hexagonal actinium oxide, at 8 gigapascals by DFT (r2SCAN) → cell parameter a 4.050 angstrom, unit-cell edge length c 6.023 angstrom, D_calc 9.743 g/cm³, mean NN distance 2.496 angstrom; vs measured: Ac2O3 (hexagonal, P-3m1) at ambient pressure: a = 4.08, c = 6.3 Å, density = 9.19 g/cm³ (293 K)
rhombohedral Cs2SnHgI6 in R-3 by DFT (LDA) (remark: doubtful; without LO-TO splitting) → highest Γ-point phonon frequency 120 cm-1
monoclinic BaSrSnTe3 in C2/m by DFT (r2SCAN) → computed band gap 1.68 eV
orthorhombic GaIn4As5 in Imm2 by hybrid DFT (HSE06) → hole effective mass m_h* harmonically averaged over directions 0.070 m_e
monoclinic Pb2Cd2S3Te in Pm by DFT (r2SCAN) → cell parameter a 7.358 angstrom, length of lattice vector b 4.298 angstrom, unit-cell edge length c 7.677 angstrom, D_calc 5.907 g/cm³, mean NN distance 2.625 angstrom, β (conventional cell) 91.90 °
tetragonal InAu5Al in P4/mmm by DFT-PBEsol (remark: without LO-TO splitting) → highest Γ-point phonon frequency 299 cm-1
tetragonal Nb2VRh in P4/mmm, +4.5% biaxial strain in (001), no Poisson relaxation by revTPSS → DOS within ~0.2 eV of E_F 0.988 states/eV per atom, Fermi velocity averaged over the Fermi surface 2.877 10⁵ m/s, E(ε) − E(0) 85.63 meV per atom, mean in-plane stress (negative in compression) 17.84 GPa
hexagonal CuAgBi in P6_3mc, at the lattice parameters of CuInBi by WC → DOS within ~0.2 eV of E_F 0.421 states/eV per atom
tetragonal SrCuPb in I4_1md, at the lattice parameters of SrCuGe by hybrid DFT (HSE06) → DOS within ~0.2 eV of E_F 0.357 states/eV per atom
trigonal AgNi2InSb in P3m1 by DFT-PBEsol → bulk resistivity at room temperature 11.5 μΩ·cm
TiIn3 in I4/mmm by hybrid DFT (HSE06) (remark: without LO-TO splitting) → highest Γ-point phonon frequency 198 cm-1
trigonal RbKCd2Sb2 in P-3m1 by DFT-PBEsol → volume per atom 34.9 Å³ per atom
trigonal SnGeSi4 in P3m1 by DFT-PBEsol → compression modulus 75 GPa
cubic Hf3TiRh4Sb4 in P-43m by DFT-PBEsol → frequency of the lowest Γ-point optical mode (negative values denote imaginary frequencies) 104.8 cm-1, signed birefringence (n_ε − n_ω) 0.000
Sr3SbBr3 in Pm-3m by PET-OMAD-S+D3(BJ) (machine-learned potential) (remark: without LO-TO splitting) → highest Γ-point phonon frequency 174 cm-1
BiTeO in I4/mmm by SevenNet-0 (machine-learned potential) (remark: doubtful: it relaxed to a cell whose proportions differ from the given one's by over 8%) → frequency of the lowest Γ-point optical mode (negative values denote imaginary frequencies) 47.05 cm-1
rhombohedral zinc hexafluorotitanate (ZnTiF6) in R-3 by DFT-PBEsol → frequency of the lowest Γ-point optical mode (negative values denote imaginary frequencies) 63.26 cm-1
tetragonal La2ScSnN in P4/mmm by DFT (r2SCAN) → D_calc 6.282 g/cm³, mean NN distance 2.611 angstrom, cell parameter a 5.225 angstrom, unit-cell edge length c 4.409 angstrom, mean distance d_avg of the 2 nearest atoms from the Sc site 2.205 angstrom
cubic lithium nitride (Li3N) in Pm-3m by HISS → computed min. direct gap 3.158 eV
trigonal InMnVH6 in P312 by hybrid DFT (HSE06) (remark: doubtful) → net magnetic moment μ 0.11 Bohr magnetons per atom
trigonal La3TlZn2 in P-3m1 by DFT-PBEsol (remark: doubtful: the cell and its end members may not have kept one structure) → excess enthalpy over a mechanical mixture of Pm-3m LaTl and Pm-3m LaZn 20.84 meV per atom
Sn5GeAs6 in Cm by r2SCAN+D3(BJ) (remark: without LO-TO splitting) → highest Γ-point phonon frequency 262 cm-1
W3Ru in Immm, on the lattice of V3Ru by DFT-PBEsol → DOS within ~0.2 eV of E_F 0.703 states/eV per atom, Fermi velocity averaged over the Fermi surface 5.349 10⁵ m/s
RbNa2BN2 in I4/mmm by DD-r2SCANH → computed band gap 4.55 eV
rhombohedral In4Al3P2Sb5 in R3m by MACE-MPA-0 (machine-learned potential) (remark: without LO-TO splitting) → highest Γ-point phonon frequency 373 cm-1
rhombohedral MgZnO2 in R3m, under biaxial strain of +2% in the (0001) plane by DFT-PBEsol → computed band gap 1.55 eV; vs measured: Mg0.5Zn0.5O (alloy): band gap = 4.5 eV (film, metastable solid solution)
K2SCl4IBr in I4 by DFT-PBEsol → volume per atom 28.3 Å³ per atom
IrPdMg2 in Fm-3m by DFT-PBEsol → formation energy per atom -0.45 eV atom⁻¹
Zn6Se2Te3S in C2 by TASK → DOS within ~0.4 eV of E_F 0.122 states/eV per atom
V5RhZn2 in P-4m2 by DFT (r2SCAN) → D_calc 7.687 g/cm³, mean NN distance 2.415 angstrom, cell parameter a 4.687 angstrom, unit-cell edge length c 4.803 angstrom, mean distance d_avg of the 12 nearest atoms from the Zn site 2.642 angstrom
hexagonal titanium carbide (TiC) in P-6m2, at the lattice parameters of TiN by DFT-PBEsol → frequency of the lowest Γ-point optical mode (negative values denote imaginary frequencies) 412.6 cm-1
hexagonal Mg4IrPtSi2 in P-6m2 by PET-OMat-S (machine-learned potential) → VRH shear modulus G 67.95 GPa, Young's modulus E in the Hill approximation 166.2 GPa, second-order elastic constant C11 232.9 GPa, second-order elastic constant C12 93.03 GPa, second-order elastic constant C13 40.33 GPa, second-order elastic constant C33 136.5 GPa